orthorhombic RbInH<sub>2</sub> (#62) was studied in r2SCAN, where its density equals 3.75 g/cm³, its energy above competing phases equals 12 meV/atom and its cohesive energy equals 2.18 eV/atom. Within PBE, monoclinic HB<sub>3</sub>O<sub>5</sub> (#7) is found to have a density of 2.89 g/cm³ and a cohesive energy of 6.13 eV/atom. Within r2SCAN, triclinic KBaPtF<sub>7</sub> (#1) is found to have a density of 5.00 g/cm³, an energy above competing phases of 81 meV/atom and a cohesive energy of 4.16 eV/atom. Rb3AgSe (Pnma) was studied in r2SCAN, where its density equals 2.96 g/cm³, its energy above competing phases equals 145 meV/atom and its cohesive energy equals 2.14 eV/atom. Within PBE, BaYCuSe3 (Cmcm) is found to have a density of 5.57 g/cm³, an energy above competing phases of -57 meV/atom and a cohesive energy of 4.52 eV/atom. Within r2SCAN, tetragonal BaSrOs<sub>2</sub>O<sub>6</sub> (#123) is found to have a density of 9.15 g/cm³, an energy above competing phases of 110 meV/atom, a cohesive energy of 5.62 eV/atom and a states at Fermi level of 0.18 per eV per atom. tetragonal Eu<sub>2</sub>TaO<sub>2</sub>N<sub>2</sub> (#139) was studied in r²SCAN+rVV10, where its density equals 9.13 g/cm³, its energy above competing phases equals 31 meV/atom, its cohesive energy equals 6.43 eV/atom and its states at Fermi level equals 1.04 per eV per atom. tetragonal MnCrTiO<sub>4</sub> (#76) was studied in r²SCAN+U, where its density equals 4.65 g/cm³. Within r2SCAN, tetragonal K<sub>2</sub>LiLuSb<sub>2</sub> (#115) is found to have a density of 4.20 g/cm³, an energy above competing phases of -40 meV/atom and a cohesive energy of 2.99 eV/atom. tetragonal NeSn<sub>2</sub>O<sub>2</sub> (#139) was studied in r²SCAN+rVV10, where its density equals 4.52 g/cm³ and its cohesive energy equals 3.61 eV/atom. NbOF3 (Imm2) was studied in r²SCAN+rVV10, where its density equals 4.30 g/cm³, its energy above competing phases equals 66 meV/atom and its cohesive energy equals 5.67 eV/atom. La(OH)3·H2O (P1) was studied in r²SCAN+D4, where its density equals 3.62 g/cm³. Within r2SCAN, tetragonal ruthenium sesquisilicide is found to have a density of 6.92 g/cm³, an energy above competing phases of 27 meV/atom and a cohesive energy of 5.92 eV/atom. When it is measured, the density is 6.96 g/cm³ (tetragonal, 300 K). Within r2SCAN, SnSb3 (P-4m2) is found to have a density of 6.96 g/cm³, an energy above competing phases of 138 meV/atom, a cohesive energy of 2.59 eV/atom and a states at Fermi level of 0.51 per eV per atom. orthorhombic NaMn<sub>2</sub>HO<sub>2</sub> (#36) was studied in r2SCAN, where its density equals 3.48 g/cm³ and its cohesive energy equals 3.95 eV/atom. SrLaCoFeO6 (R3) was studied in r²SCAN+U, where its density equals 6.37 g/cm³ and its energy above competing phases equals 1 meV/atom. Within r²SCAN+rVV10, tetragonal Rb<sub>2</sub>MgI<sub>4</sub> (#139) is found to have a density of 3.92 g/cm³ and a cohesive energy of 2.80 eV/atom. cubic TlZnBr<sub>3</sub> (#221) was studied in r²SCAN+rVV10, where its density equals 6.17 g/cm³, its energy above competing phases equals 90 meV/atom and its cohesive energy equals 2.61 eV/atom. rhombohedral CmSbBr<sub>6</sub> (#146) was studied in r²SCAN+rVV10, where its density equals 5.07 g/cm³, its energy above competing phases equals 36 meV/atom and its cohesive energy equals 3.30 eV/atom. monoclinic LiFeTiO<sub>4</sub> (#8) was studied in r²SCAN+U, where its density equals 3.94 g/cm³. Within PBE, Li5CdGeBi (R3m) is found to have a density of 4.93 g/cm³, an energy above competing phases of 18 meV/atom, a cohesive energy of 2.28 eV/atom and a states at Fermi level of 0.04 per eV per atom. Within r2SCAN, trigonal NaFeIO<sub>6</sub> (#149) is found to have a density of 4.51 g/cm³, an energy above competing phases of 10 meV/atom and a cohesive energy of 3.67 eV/atom. Within r²SCAN+rVV10, LuHO (F-43m) is found to have a density of 9.46 g/cm³, an energy above competing phases of -22 meV/atom and a cohesive energy of 5.77 eV/atom. Within r2SCAN, Tl2Cu2O3 (C2/m) is found to have a density of 7.92 g/cm³, an energy above competing phases of 47 meV/atom, a cohesive energy of 3.60 eV/atom and a states at Fermi level of 0.19 per eV per atom. Within vdW-DF-cx, orthorhombic tin(II) bromide (#62) is found to have a density of 5.22 g/cm³ and an energy above competing phases of 7 meV/atom. Experimentally, it has a density of 4.923 g/cm³. Within r2SCAN, K2Eu(CO3)2 (R-3m) is found to have a density of 3.57 g/cm³, an energy above competing phases of 10 meV/atom and a cohesive energy of 5.41 eV/atom. monoclinic SrNbF<sub>7</sub> (#11) was studied in r2SCAN, where its density equals 4.42 g/cm³, its energy above competing phases equals -90 meV/atom and its cohesive energy equals 5.33 eV/atom. hexagonal MnRhP (#189) was studied in r2SCAN, where its density equals 7.78 g/cm³, its energy above competing phases equals 7 meV/atom, its cohesive energy equals 4.76 eV/atom and its states at Fermi level equals 0.27 per eV per atom. Within r²SCAN+rVV10, tetragonal KAg<sub>2</sub>PSe<sub>4</sub> (#121) is found to have a density of 4.93 g/cm³, an energy above competing phases of 2 meV/atom and a cohesive energy of 3.16 eV/atom. Within r²SCAN+U, rhombohedral Co<sub>2</sub>CrTaO<sub>6</sub> (#146) is found to have a density of 7.06 g/cm³ and an energy above competing phases of 42 meV/atom. perovskite KNiF3 (Pm-3m) was studied in r²SCAN+U, where its density equals 3.97 g/cm³ and its energy above competing phases equals -30 meV/atom. When KNiF3 (Pm-3m) is measured, the density is 3.99 g/cm³ (perovskite). Within r²SCAN+rVV10, rhombohedral LuBiO<sub>3</sub> (#161) is found to have a density of 9.63 g/cm³, an energy above competing phases of 41 meV/atom and a cohesive energy of 5.73 eV/atom.